Calculated properties

Q: What does r2SCAN+D3(BJ) give for H4SnN2F2 in C2/m?
A: The heat of formation is -1.10 eV atom⁻¹.

Task: estimate the DFT-HSE06 result for KAg2PS4 in I-42m.
Answer: heat of formation -0.59 eV atom⁻¹

Task: estimate the BLYP result for Sr₃Al₂SnGe in Imm2, no. 44.
Answer: heat of formation -0.67 eV atom⁻¹

Q: What does PBEsol+D3 give for In3AlS6 in R3?
A: The heat of formation is -0.81 eV atom⁻¹.

Q: What does DFT-r2SCAN give for Co₂Al₃ in P-3m1, no. 164?
A: The heat of formation is -0.37 eV atom⁻¹.

Q: What does DFT-r2SCAN give for Al₂HfO₅ in Cmcm, no. 63?
A: The heat of formation is -3.40 eV atom⁻¹.

Q: What does DFT-HSE06 give for TaMoPt₂ in Cmmm, no. 65 (remark: doubtful: it includes the strain energy of another functional's geometry)?
A: The heat of formation is -0.56 eV atom⁻¹.

Task: estimate the DFT (LDA) result for TiSnS₃Se in Pm, no. 6.
Answer: heat of formation -0.93 eV atom⁻¹